Calculated properties

formula	symmetry	case	functional	result
Y₂GaAlN₄	C2/m, no. 12	+1% uniaxial strain along [010]	hybrid DFT (HSE06)	maximum first-shell bond length around nitrogen 2.357 Å; mean transverse strain ε_trans -0.340 %
Ga₂B₃N₅	Cm, no. 8	+0.75% biaxial strain in the (010) plane	hybrid DFT (HSE06)	maximum first-shell bond length around nitrogen 1.689 Å; ε_zz (z normal to the (010) plane) -0.315 %
Ti₄N₃SO	Cm, no. 8	+0.8% biaxial strain in the (001) plane	DFT (r2SCAN)	maximum first-shell bond length around nitrogen 2.223 Å; ε_zz (z normal to the (001) plane) -0.466 %
Ti₂NbN₃	Immm, no. 71	-3% biaxial strain in the (010) plane	DFT (r2SCAN)	maximum first-shell bond length around nitrogen 2.181 Å; ε_zz (z normal to the (010) plane) 1.303 %
C₆H₁₁NO₅	P1, no. 1	+1% uniaxial strain along [010]	r²SCAN+D3(BJ)	maximum first-shell bond length around nitrogen 1.052 Å; mean transverse strain ε_trans -0.258 %
SbNSe	P21/c	-1% biaxial strain in the (001) plane	rev-vdW-DF2	maximum first-shell bond length around nitrogen 1.112 Å; ε_zz (z normal to the (001) plane) 0.631 %
C6Al2Cl10N2S4	P-1	at 1 GPa	r²SCAN+D3(BJ)	maximum first-shell bond length around nitrogen 1.339 Å; ΔV/V_0 -6.218 %
C₅H₁₁NO₂	P2₁/c, no. 14	at 2 GPa	r²SCAN+D3(BJ)	maximum first-shell bond length around nitrogen 1.017 Å; ΔV/V_0 -11.79 %
C₁₄H₂₄N₂NiO₁₅P₄	C2/c, no. 15	at 0.5 GPa	r²SCAN+rVV10	maximum first-shell bond length around nitrogen 1.347 Å; ΔV/V_0 -2.187 %
C₆N₁₂O₁₆	P2₁/c, no. 14	at 2 GPa	HSE06+D3	maximum first-shell bond length around nitrogen 1.400 Å; ΔV/V_0 -10.10 %
CH₃F₂NOS	P-1, no. 2	-	HSE06+D3	maximum first-shell bond length around nitrogen 1.455 Å
CBrN	Pmmn	-	HSE06+D3	maximum first-shell bond length around nitrogen 1.157 Å